{"formula": "Ba2Sr2Cu", "sg": "P4/mmm", "xc": "r2SCAN", "states at the Fermi level per eV per atom of its element (Ba 5d)": 1.23, "states at the Fermi level per eV per atom of its element (Sr 4d)": 0.61, "states at the Fermi level per eV per atom of its element (Cu 3d)": 0.033}
{"formula": "Ba2Rh2Ir3B4", "sg": "Fmmm, No. 69", "xc": "r2SCAN", "states at the Fermi level per eV per atom of its element (Ba 5d)": 0.18, "states at the Fermi level per eV per atom of its element (Rh 4d)": 0.41, "states at the Fermi level per eV per atom of its element (Ir 5d)": 0.27, "states at the Fermi level per eV per atom of its element (B 2p)": 0.29}
{"formula": "LaMgGa3", "sg": "Cmcm, No. 63", "xc": "r2SCAN", "states at the Fermi level per eV per atom of its element (La 5d)": 0.86, "states at the Fermi level per eV per atom of its element (La 4f)": 0.072, "states at the Fermi level per eV per atom of its element (Ga 4s)": 0.028, "states at the Fermi level per eV per atom of its element (Ga 4p)": 0.37}
{"formula": "YAg2F6", "sg": "Immm, No. 71", "xc": "r2SCAN", "states at the Fermi level per eV per atom of its element (Ag 4d)": 0.67, "states at the Fermi level per eV per atom of its element (Y 4d)": 0.010, "states at the Fermi level per eV per atom of its element (F 2p)": 0.088}
{"formula": "MoRh2Ir", "sg": "Cmcm, No. 63", "xc": "r2SCAN", "states at the Fermi level per eV per atom of its element (Mo 4d)": 0.68, "states at the Fermi level per eV per atom of its element (Rh 4d)": 0.72, "states at the Fermi level per eV per atom of its element (Ir 5d)": 0.66}
{"formula": "CaCu2In", "sg": "Pmma", "xc": "r2SCAN", "states at the Fermi level per eV per atom of its element (Ca 3d)": 0.39, "states at the Fermi level per eV per atom of its element (Cu 3d)": 0.097, "states at the Fermi level per eV per atom of its element (In 5s)": 0.061, "states at the Fermi level per eV per atom of its element (In 5p)": 0.47}
{"formula": "La2PtCu", "sg": "P21/m, No. 11", "xc": "r2SCAN", "states at the Fermi level per eV per atom of its element (La 5d)": 1.25, "states at the Fermi level per eV per atom of its element (La 4f)": 0.12, "states at the Fermi level per eV per atom of its element (Pt 5d)": 0.15, "states at the Fermi level per eV per atom of its element (Cu 3d)": 0.073}
{"formula": "La3RhAg2", "sg": "Cmmm", "xc": "r2SCAN", "states at the Fermi level per eV per atom of its element (La 5d)": 1.05, "states at the Fermi level per eV per atom of its element (La 4f)": 0.12, "states at the Fermi level per eV per atom of its element (Rh 4d)": 0.37, "states at the Fermi level per eV per atom of its element (Ag 4d)": 0.063}
{"formula": "Na5(CN2)3", "sg": "Im-3m", "xc": "r2SCAN", "states at the Fermi level per eV per atom of its element (C 2p)": 0.004, "states at the Fermi level per eV per atom of its element (N 2p)": 0.82}
{"formula": "Sc3IrGa2", "sg": "P4/mmm, No. 123", "xc": "r2SCAN", "states at the Fermi level per eV per atom of its element (Sc 3d)": 0.37, "states at the Fermi level per eV per atom of its element (Ir 5d)": 0.69, "states at the Fermi level per eV per atom of its element (Ga 4s)": 0.036, "states at the Fermi level per eV per atom of its element (Ga 4p)": 0.16}
{"formula": "Y2AuGe2", "sg": "P4/mbm, No. 127", "xc": "r2SCAN", "states at the Fermi level per eV per atom of its element (Y 4d)": 0.70, "states at the Fermi level per eV per atom of its element (Au 5d)": 0.12, "states at the Fermi level per eV per atom of its element (Ge 4s)": 0.016, "states at the Fermi level per eV per atom of its element (Ge 4p)": 0.20}
{"formula": "Sc3NbCo4", "sg": "I4/mmm, No. 139", "xc": "r2SCAN", "states at the Fermi level per eV per atom of its element (Sc 3d)": 0.25, "states at the Fermi level per eV per atom of its element (Nb 4d)": 0.76, "states at the Fermi level per eV per atom of its element (Co 3d)": 0.17}
{"formula": "GdOsRhSi2", "sg": "I-4m2, No. 119", "xc": "r2SCAN", "states at the Fermi level per eV per atom of its element (Gd 5d)": 0.46, "states at the Fermi level per eV per atom of its element (Gd 4f)": 0.038, "states at the Fermi level per eV per atom of its element (Os 5d)": 0.35, "states at the Fermi level per eV per atom of its element (Rh 4d)": 0.20, "states at the Fermi level per eV per atom of its element (Si 3p)": 0.13}
{"formula": "Ni2Pt7", "sg": "P-31m, No. 162", "xc": "r2SCAN", "states at the Fermi level per eV per atom of its element (Ni 3d)": 0.27, "states at the Fermi level per eV per atom of its element (Pt 5d)": 0.68}
{"formula": "MnNi9Ge2", "sg": "P4/mmm", "xc": "r2SCAN", "states at the Fermi level per eV per atom of its element (Mn 3d)": 0.21, "states at the Fermi level per eV per atom of its element (Ni 3d)": 0.71, "states at the Fermi level per eV per atom of its element (Ge 4s)": 0.043, "states at the Fermi level per eV per atom of its element (Ge 4p)": 0.19}
{"formula": "Ti8BiSb2", "sg": "C2/m, No. 12", "xc": "r2SCAN", "states at the Fermi level per eV per atom of its element (Ti 3d)": 0.67, "states at the Fermi level per eV per atom of its element (Bi 6s)": 0.005, "states at the Fermi level per eV per atom of its element (Bi 6p)": 0.062, "states at the Fermi level per eV per atom of its element (Sb 5s)": 0.009, "states at the Fermi level per eV per atom of its element (Sb 5p)": 0.086}